Simulation summary

r2SCAN gives orthorhombic SrIrAs$_2$ (space group Cmcm, orthorhombic) a density of 8.33 g/cm³, an energy above competing phases of 52 meV/atom, a cohesive energy of 4.48 eV/atom and a states at Fermi level of 0.40 per eV per atom.
r²SCAN+U predicts that Cu2FeF9 (space group P-3m1) has a density of 3.67 g/cm³ and an energy above competing phases of 32 meV/atom.
r2SCAN gives cubic Sr$_2$Ca$_6$Ir (space group Fm-3m, cubic) a density of 2.70 g/cm³, an energy above competing phases of 17 meV/atom, a cohesive energy of 2.72 eV/atom and a states at Fermi level of 0.82 per eV per atom.
r2SCAN gives orthorhombic SrAg$_2$GeTe$_4$ (space group I222, orthorhombic) a density of 5.83 g/cm³, an energy above competing phases of 27 meV/atom, a cohesive energy of 3.11 eV/atom and a states at Fermi level of 0.05 per eV per atom.
r2SCAN gives Y3Ag3Al8 (space group Immm) a density of 4.95 g/cm³, an energy above competing phases of 24 meV/atom, a cohesive energy of 3.96 eV/atom and a states at Fermi level of 0.30 per eV per atom.
r2SCAN predicts that Rh2S3 (space group Pbcn) (no spin) has a density of 6.37 g/cm³ and a cohesive energy of 4.57 eV/atom. In the lab, Rh2S3 (Pbcn) shows a density of 6.4 g/cm³ (298 K) and a cohesive energy of 4.61 eV per atom.
r²SCAN+rVV10 gives PbPr2S4 (space group I-42d) a density of 6.22 g/cm³ and an energy above competing phases of 12 meV/atom. In the lab, PbPr2S4 (cubic, I-43d) shows a density of 6.33 g/cm³ (X-ray density).
r²SCAN+rVV10 predicts that 4H-NbSe2 (space group P-6m2) has a density of 6.20 g/cm³, an energy above competing phases of -47 meV/atom, a cohesive energy of 5.07 eV/atom and a states at Fermi level of 0.34 per eV per atom. Experiment gives it a density of 6.28 g/cm³ (layered hexagonal).
r2SCAN predicts that monoclinic AgMgGaTe$_3$ (space group Cm, monoclinic) has a density of 5.08 g/cm³, an energy above competing phases of 29 meV/atom and a cohesive energy of 2.92 eV/atom.
r2SCAN predicts that orthorhombic Hf$_2$Ni$_2$Si$_3$ (space group Cmcm, orthorhombic) has a density of 9.26 g/cm³, an energy above competing phases of 52 meV/atom, a cohesive energy of 5.91 eV/atom and a states at Fermi level of 0.36 per eV per atom.
r2SCAN predicts that C15 CaPt2 (space group Fd-3m) has a density of 12.78 g/cm³, an energy above competing phases of -99 meV/atom, a cohesive energy of 5.50 eV/atom and a states at Fermi level of 0.68 per eV per atom.
vdW-DF-cx predicts that tetragonal TaW$_8$ (space group I4/mmm, tetragonal) has a density of 19.14 g/cm³, an energy above competing phases of 2 meV/atom and a states at Fermi level of 0.36 per eV per atom.
r²SCAN+D4 gives tetragonal LiZrSb (space group P4/nmm, tetragonal) a density of 6.05 g/cm³, an energy above competing phases of 41 meV/atom and a states at Fermi level of 0.41 per eV per atom.
r²SCAN+U gives trigonal Mg$_4$V$_2$O$_9$ (space group P-3c1, trigonal) a density of 3.83 g/cm³ and an energy above competing phases of 66 meV/atom.
r2SCAN gives magnesium metagermanate ilmenite a density of 4.96 g/cm³, an energy above competing phases of 9 meV/atom and a cohesive energy of 5.16 eV/atom. Measurements on MgGeO3 (R-3) find a density of 4.97 g/cm³ (ilmenite).
r²SCAN+rVV10 gives CuAu-ordered GaAlAs2 (space group P-4m2) a density of 4.53 g/cm³, an energy above competing phases of 4 meV/atom and a cohesive energy of 3.74 eV/atom.
r²SCAN+rVV10 gives As4Te3 (space group R-3m) a density of 6.22 g/cm³, an energy above competing phases of 42 meV/atom, a cohesive energy of 2.78 eV/atom and a states at Fermi level of 0.05 per eV per atom.
r2SCAN predicts that L12 Mg3In (space group Pm-3m) has a density of 3.52 g/cm³, an energy above competing phases of -8 meV/atom, a cohesive energy of 2.00 eV/atom and a states at Fermi level of 0.37 per eV per atom.
r2SCAN gives trigonal CaY$_2$S$_3$ (space group P-3m1, trigonal) a density of 4.01 g/cm³, an energy above competing phases of -4 meV/atom, a cohesive energy of 5.52 eV/atom and a states at Fermi level of 0.29 per eV per atom.
r2SCAN predicts that cubic La$_3$BiO$_6$ (space group I2$_1$3, cubic) has a density of 6.59 g/cm³, an energy above competing phases of 48 meV/atom and a cohesive energy of 6.17 eV/atom.
r2SCAN predicts that TiNiSi-type YPdAl has a density of 6.21 g/cm³, an energy above competing phases of -48 meV/atom, a cohesive energy of 4.85 eV/atom and a states at Fermi level of 0.44 per eV per atom.
r2SCAN gives cubic Hf$_3$TiN$_4$ (space group Pm-3m, cubic) a density of 11.89 g/cm³, an energy above competing phases of 42 meV/atom, a cohesive energy of 7.25 eV/atom and a states at Fermi level of 0.35 per eV per atom.
r²SCAN+rVV10 predicts that hexagonal CsRbO$_2$ (space group P-62m, hexagonal) has a density of 4.69 g/cm³, an energy above competing phases of 19 meV/atom and a cohesive energy of 2.99 eV/atom.
r2SCAN gives tetragonal MgCdZn$_2$Se$_4$ (space group I-42m, tetragonal) a density of 4.84 g/cm³, an energy above competing phases of 17 meV/atom and a cohesive energy of 2.95 eV/atom.
r2SCAN predicts that orthorhombic ytterbium(II) bromide (space group Pbcn, orthorhombic) has a density of 5.64 g/cm³, an energy above competing phases of 15 meV/atom and a cohesive energy of 3.74 eV/atom.
r2SCAN gives Sc2PtGe (space group P21/m) a density of 7.78 g/cm³, an energy above competing phases of -25 meV/atom, a cohesive energy of 5.55 eV/atom and a states at Fermi level of 0.12 per eV per atom.
r²SCAN+rVV10 predicts that triclinic Sn$_2$Si$_2$O$_7$ (space group P-1, triclinic) has a density of 4.94 g/cm³, an energy above competing phases of 81 meV/atom and a cohesive energy of 5.70 eV/atom.
r2SCAN gives hexagonal ScPdSn (space group P-62c, hexagonal) a density of 7.69 g/cm³, an energy above competing phases of -37 meV/atom, a cohesive energy of 4.66 eV/atom and a states at Fermi level of 0.33 per eV per atom.
r²SCAN+U+rVV10 predicts that monoclinic AlVTe$_2$O$_8$ (space group P2$_1$/c, monoclinic) has a density of 5.04 g/cm³ and an energy above competing phases of 22 meV/atom.
r2SCAN gives orthorhombic Sr$_2$Ni$_3$ (space group Cmce, orthorhombic) a density of 5.82 g/cm³, an energy above competing phases of 92 meV/atom, a cohesive energy of 3.47 eV/atom and a states at Fermi level of 0.51 per eV per atom.
r2SCAN gives monoclinic gallium niobate (space group C2/m, monoclinic) a density of 5.04 g/cm³, an energy above competing phases of -11 meV/atom and a cohesive energy of 6.00 eV/atom.
r²SCAN+U gives olivine manganese orthogermanate a density of 4.78 g/cm³ and an energy above competing phases of -23 meV/atom. Experiment gives Mn2GeO4 (Pnma) a density of 4.79 g/cm³ (α, olivine type, X-ray density).